Simulation summary

1. In4SiO8 (space group C2/m), at 12 GPa: DFT-r2SCAN (remark: doubtful) orientationally averaged effective hole mass (harmonic average) 3.675 mₑ
2. Mg₆SnO₈ (magnesium tin oxide) (space group #225), (001) in-plane biaxial strain of +1.5%, no out-of-plane cell relaxation: LAK (remark: doubtful) orientationally averaged effective hole mass (harmonic average) 1.624 mₑ
3. Cd₄SSe₂Te (space group #25), 2 GPa: DFT-PBEsol (remark: doubtful) orientationally averaged effective hole mass (harmonic average) 0.148 mₑ
4. BeCd₃S₄ (beryllium cadmium sulfide) (space group #121), -1% axial strain in the [110] direction: DFT-PBEsol orientationally averaged effective hole mass (harmonic average) 0.380 mₑ, energy relative to the unstrained structure 0.513 meV/atom, σ (uniaxial, tension positive) -0.710 GPa
5. C₉Fe₃O₉Te₂ (space group #2), 0.5 GPa: rVV10 (remark: doubtful) orientationally averaged effective hole mass (harmonic average) 4.175 mₑ
6. BaPd2S4 (space group P21/m), +1.6% biaxial strain in the (001) plane: DFT-r2SCAN (remark: doubtful) orientationally averaged effective hole mass (harmonic average) 1.326 mₑ
7. Sc2Ni2O7 (space group Fd-3m): DFT-r2SCAN orientationally averaged effective hole mass (harmonic average) 1.412 mₑ
8. GeHgMn₂O₆ (space group #146): DFT-PBEsol (remark: doubtful: the gap is so narrow that the bands may be inverted) orientationally averaged effective hole mass (harmonic average) 1.937 mₑ
9. Rb4O8ICl3 (space group Imm2), -1% uniaxial strain along [010]: DFT-r2SCAN orientationally averaged effective hole mass (harmonic average) 1.737 mₑ, energy relative to the unstrained structure 0.233 meV/atom, σ (uniaxial, tension positive) -0.269 GPa
10. SrTa₂O₆ (strontium tantalum oxide) (space group #162), (101̄0) biaxial strain, ε = +2.4%: DFT-PBEsol (remark: doubtful) orientationally averaged effective hole mass (harmonic average) 4.394 mₑ
11. Cl₄Si (space group #217): r2SCAN+rVV10 orientationally averaged effective hole mass (harmonic average) 1.996 mₑ, median optical excitation energy 10.98 eV
12. Mg₂Mn₂S₃Se (space group #8), +2% axial strain in the [001] direction: DFT-PBEsol orientationally averaged effective hole mass (harmonic average) 1.209 mₑ, highest spin magnetic moment among all atomic sites 4.090 μB, energy relative to the unstrained structure 1.523 meV/atom, σ (uniaxial, tension positive) 1.159 GPa
13. RbAuF6 (space group R-3): r2SCAN+rVV10 orientationally averaged effective hole mass (harmonic average) 4.406 mₑ
14. orthorhombic Cu₂GeS₄Zn, +1.6% axial strain in the [010] direction: DFT-r2SCAN orientationally averaged effective hole mass (harmonic average) 0.532 mₑ, energy relative to the unstrained structure 1.337 meV/atom, σ (uniaxial, tension positive) 1.595 GPa
15. Ag₂Ba₂InS₂Se₄Y (space group #12): DFT-PBEsol orientationally averaged effective hole mass (harmonic average) 0.421 mₑ
16. Cd₃Se₅TeZn₃ (space group #156): LDA+U orientationally averaged effective hole mass (harmonic average) 0.234 mₑ